Calculated properties

| Compound | Space group | Case | Method | Remark | Result |
|---|---|---|---|---|---|
| otherwise H-passivated (110) surface of Si | - | band of the symmetric Ge-B stretch of BH2 bonded to two Ge (one mode per cell) at the reacting site after the step B2H6(g) → BH3* + BH3(g) (at two bonded surface atoms (bare Ge and bare Ge)), lateral cell size 1.3 nm² | r2SCAN+rVV10 | not checked against measurements; the product may have lower forms | IR intensity per cell with the field normal to the surface 0.4 km/mol |
| cleavage of the Si–Si bond in the Si cluster model Si(SiH3)(OH)2-SiH3 by aqueous OH⁻ | - | 1 additional explicit water molecule(s), etchant 1 mol/L, associative pathway | ωB97M-V/C-PCM//B3LYP-D4 | this method missed its lab check; with so few waters the separated reactants lie too high, so the etchant seems too reactive | ΔG of the reactant complex vs. separated reactants (25 °C) -42.4 kJ/mol; relative Gibbs free energy of TS1 (Si-O bond forming and 2 H transfers, 25 °C, separated reactants set to zero) -2.9 kJ/mol; ΔG of the first intermediate (adduct) vs. separated reactants at 25 °C -41.0 kJ/mol; Gibbs energy change from the separated reactants to transition state 2 (Si–Si bond scission) at 25 °C -33.8 kJ/mol; free energy of intermediate 2, with the bond cleaved and a new group on the centre, relative to the isolated reactants at 25 °C -71.4 kJ/mol; Gibbs energy ΔG of transition state 3 (hydrogen transfer step) with respect to infinitely separated reactants at 25 °C -55.4 kJ/mol |
| product complex (PC) for the ligand exchange Ti(CH3)Br3(g) + Al(CH3)3(g) → Ti(CH3)2Br2(g) + Al(CH3)2Br(g) | - | spin-zero state | ωB97M-V//ωB97X-D3(BJ) | not checked against measurements | enthalpy relative to the separated reactants at 298 K -66.8 kJ/mol |
| α-quartz SiO2 | P3221 | N on O's site next to interstitial F, net spin 1 μB at charge +1 and 0 μB at charge 0 | HSE | - | ΔQ (+1/0) 1.92 amu^½ Å; peak atomic displacement for the +1/0 charge-state pair 0.18 Å |
| alpha-Al2O3 | - | Ga-Cl pair (Ga(Al)–Cl(O)), charge +2, spin 1/2, about C1 symmetry, nucleus: O with 3 Al at 1.87 to 2.04 Å and 1 Ga at 2.11 Å, 2.64 Å from the atom with the most spin | PBEsol on HSE06 geometries | the sign means little, as η is near 1 | ¹⁷O quadrupole coupling constant 1.80 MHz |
| monoclinic HfO2 | - | Li-C pair (Li(i)–C(O)), charge state -1, at the O site coordinated by 4 Hf at 2.14–2.25 Å | r²SCAN | such values missed their lab check | initial-state ΔBE(O 1s) vs. defect-free crystal (single atom at r = 3.3 Å from defect center) -0.18 eV; initial-state O 1s core-level binding-energy shift relative to the perfect crystal (single atom 3.6 Å from the defect center, lower value of the 2 inequivalent sites at that distance) -0.42 eV; initial-state O 1s core-level shift (CLS, binding-energy scale) from pristine bulk for one atom in the shell 3.6 Å from the defect center, higher in value of the shell's 2 site classes -0.27 eV; initial-state ΔBE(O 1s) vs. defect-free crystal (single atom at r = 4.2 Å from defect center) -0.40 eV; initial-state ΔBE(O 1s) vs. defect-free crystal (single atom at r = 5.2 Å from defect center) -0.38 eV |
| splitting of CHCHCHCHCCH* into CHCHCHCH* + CHC* on the mixed hafnium/nitrogen-terminated HfN(100) surface | - | - | rev-vdW-DF2 | not checked against measurements | ΔEr (each adsorbed species calculated separately) 0.65 eV |
| conversion of HCl and Cd(OH)(TeH)(H2O)2 to CdCl(OH)(H2O)2 and TeH2 in an aqueous medium | - | 1 M in pure H2O, no dissociation, no explicit solvent waters | PBE0-D3(BJ)/SMD//B3LYP-D4 | checked against only a few measurements | ΔG of reaction (25 °C) -7.9 kJ/mol |
| vacant O site near the interface of orthorhombic-phase HfO2(100) on amorphous SiO2 | - | 3.0 Å into orthorhombic HfO2 from interface 2, site bonded to 4 Hf | HISS | one site in one model; the defect moves or rebonds away from this site; a nearby site is lower; a lower state of another sort isn't counted; the same calculation in HSE06 missed its lab check | defect charge transition energy (+2/0) above the valence band edge of orthorhombic HfO2 5.00 eV |
| amorphous Ta2O5 with 4.7 OH per nm² | - | reaction O-H* + Zr(NEtMe)4 → O-Zr(NEtMe)3* + HNEtMe (first ligand exchange), 1.27 nm² cell | RPBE//r2SCAN+rVV10 | not checked against measurements; one patch of a glass that a learned potential made | energy of reaction between isolated reactants and isolated products -0.88 eV; energy of the separated products relative to the separated reactants, at the best site found -0.93 eV; reaction energy to the adsorbed product state, referenced to the separated reactants, before desorption -0.66 eV; desorption energy of the gaseous product -0.21 eV |
| the aqueous cleavage of the Si-N bond of Si(OH)3-NHSi(NH2)3 (a cluster model of silicon nitride) by HF with H3O⁺ | - | 3 further explicit waters, etchant at 1 mol/L, its parts already together, associative path | ωB97M-V/SMD//B3LYP-D4 | this method missed its lab check | ΔG of the reactant complex vs. separated reactants (25 °C) -44.0 kJ/mol; ΔG of TS1 for Si-F bond formation at 25 °C with respect to the separate reactants -26.3 kJ/mol; ΔG of the first intermediate (adduct) vs. separated reactants at 25 °C -36.1 kJ/mol; relative Gibbs energy of TS2 (hydrogen transfer, 25 °C, separated reactants as zero) -9.1 kJ/mol; ΔG(separated reactants → adduct Int2) at 25 °C -66.7 kJ/mol; G(TS3, Si-N breaking) − ΣG(isolated reactants) at 25 °C -56.8 kJ/mol |
| H-transfer step from adsorbed CH3CH2CH2CH2 to the Ir(100) surface, CH3CH2CH2CH2* → CH3CH2CH2CH* + H* | - | - | harmonic transition-state theory on rev-vdW-DF2 | this method missed its lab check on barriers | base-10 logarithm of the forward reaction rate constant in s⁻¹ at 200 °C 11.9; base-10 logarithm of the forward reaction rate constant in s⁻¹ at 300 °C 12.2; base-10 logarithm of the forward reaction rate constant in s⁻¹ at 400 °C 12.3; log10(k_rev/s⁻¹) at 300 °C, per site at unit coverages 7.7 |
| wurtzite AlN | P63mc, no. 186 | Os substitutional on Al (Os(Al)), charge -2, spin 3/2, about C3v symmetry, nucleus: Al with 4 N at 1.87 to 1.90 Å, 5.22 Å from the atom with the most spin, mean of 6 alike | HSE | the isotropic part lacks core polarization | smallest-magnitude principal value of the ²⁷Al hyperfine tensor 2.78 MHz; ²⁷Al principal hyperfine constant Aii (middle in magnitude) 2.84 MHz; aluminum-27 A-tensor principal value with the largest magnitude 3.65 MHz |
| amorphous phase of In-Ga-Zn-O with 2:1:1 cation stoichiometry | - | In atom (bonded to 6 O; 3.07 Å from the defect) at interstitial H (charge -1; as H on metal; nearest metals Ga at 1.6 Å, In at 2.6 Å, Ga at 2.7 Å, Zn at 2.7 Å and Ga at 2.8 Å) | r²SCAN | not checked against measurements; a learned potential made the glass; usually not the lowest form at this charge; without the cell's charged background, about 0.2 eV higher per unit of positive charge; with the core hole its sign may differ | In 1s BE shift (initial state only) vs. mean In BE of the defect-free film -0.20 eV; initial-state In 1s core-level binding energy shift relative to the same atom in the defect-free structure 0.08 eV |
| TiSi2 | Fddd | Os on Ti's site, rich limits set by the pure elements or spontaneous vacancies, ignoring other compounds | r²SCAN | not checked against measurements | solution energy of Os under Ti-rich conditions, relative to bulk Os 0.75 eV; solution energy of Os under Si-rich conditions, relative to bulk Os -0.84 eV |
| wurtzite AlN with Mg on 25% of the cation sites and Zr on 25% of the cation sites, with the dopants confined to every second basal plane | - | stress-free, Al24Mg12Zr12N48 cell | r2SCAN+rVV10 | - | κ⊥ (static, perpendicular to c, fixed strain) 10.50; static dielectric tensor component ε33 at fixed strain 12.59 |
| amorphous phase of In-Ga-Zn-O with 10:1:1 cation stoichiometry | - | O atom (bonded to 2 In and 2 Ga; to 2 Ga and 1 Zn without the defect; 2.22 Å from the defect) at an O vacancy with one H 3.3 Å away (charge -1; as H on metal; the missing O was bonded to 2 Ga and 1 Zn; the metals nearest to the vacant site are Ga at 1.6 Å, In at 2.0 Å, Ga at 2.2 Å, Zn at 3.3 Å and In at 3.7 Å) | r²SCAN | not checked against measurements; a learned potential made the glass; it may ionize in a larger cell; metals trap two of the electrons, and in HSE06 such forms are almost never as stable as charge +1; includes a lasting rearrangement of the glass; without the cell's charged background, about 0.2 eV higher per unit of positive charge; with the core hole its sign may differ | O 1s BE shift (initial state only) vs. mean O BE of the defect-free film -0.13 eV; initial-state O 1s core-level binding energy shift relative to the same atom in the defect-free structure -0.43 eV |
| amorphous oxide of In and Ga in the atomic ratio 3:1 | - | O atom (bonded to 3 In; 2.81 Å from the defect) at interstitial H (charge -1; as H on metal; nearest metals In at 1.8 Å, In at 2.1 Å, In at 2.8 Å, In at 2.9 Å and In at 3.5 Å) | LAK on r2SCAN geometries | such values missed their lab check; a learned potential made the glass; usually not the lowest form at this charge | ¹⁷O QCC (C_Q) 5.26 MHz |
| amorphous Ga2O3 | - | O atom (bonded to 3 Ga; 2.99 Å from the defect) at an O vacancy holding two H (charge +2; as one H on metal and a hydroxyl; the missing O was bonded to 3 Ga; nearest metals Ga at 1.9 Å, Ga at 2.3 Å, Ga at 2.5 Å, Ga at 2.7 Å and Ga at 2.9 Å) | LAK on r2SCAN geometries | such values missed their lab check; a learned potential made the glass | ¹⁷O QCC (C_Q) 5.53 MHz |
| gaseous Sb(tBu)Cl2 | - | name: (tert-butyl)dichloroantimony | ωB97M-V//ωB97X-D3(BJ) | - | Sb 5p character of the orbital vacated on vertical ionization 37 %; C 2p character of the orbital vacated on vertical ionization 30 %; Cl 3p character of the orbital vacated on vertical ionization 16 %; H 1s character of the orbital vacated on vertical ionization 8 %; Sb 5s character of the orbital vacated on vertical ionization 6 %; hole-orbital RMS radius (vertical ionisation) 2.2 Å |
| SiO2/Si(001) stack | - | Si atom (bonded to 3 O at 1.62 to 1.65 Å and 1 C at 1.83 Å; bonded to the added C; 3.2 Å into the amorphous SiO2 from the interface) at a Si dangling bond (backed by three O) with added CH3 (charge 0; 2.8 Å into the amorphous SiO2 from the interface) in a stack | HSE | one small model of the interface | q_Si (IAO, ground state) 1.69 e |
| hexagonal GaN | - | Os substitutional on Ga (Os(Ga)), charge +2, spin 1/2, about Cs symmetry, nucleus: Os with 4 N at 1.88 to 1.96 Å, part of the defect and with the most spin | r2SCAN on HSE06 geometries | - | atomic spin population (Voronoi partitioning) 0.583 electrons |
| metal-insulator-metal stack of monoclinic (010) ZrO2 with (001) TiN electrodes and an additional oxygen dose of 5.5 × 10¹⁴ atoms/cm² | - | added F atom (bonded to 5 Ti at 2.18 to 2.41 Å; in the electrode's outer plane) at F on N's site (in the electrode's outer plane) in a stack | r²SCAN | one small model of the interface | net atomic charge of F from Bader analysis of the ground state -0.86 e |
| tetragonal SrTiO3 | I4/mcm, no. 140 | Ru substitutional on Ti (Ru(Ti)), net spin moment: 1 μB for charge -1, 0 μB for charge -2 | r²SCAN | the carrier changes its orbital on the way; depends on the cell's size; may include a distortion of the host itself; from an extrapolated curve; such barriers missed their lab check, and real ones can be far lower | hole capture barrier Eb (classical, CCD, initial charge state q = -2) 1.03 eV |